trigonal Sn3S5Se (P31m); HSEsol; calculated band-gap energy 2.04 eV
tetragonal Ca3PIBr2 (P4/mmm); hybrid DFT (HSE06) (remark: without LO-TO splitting); maximum zone-center phonon frequency (no LO-TO splitting) 237 cm-1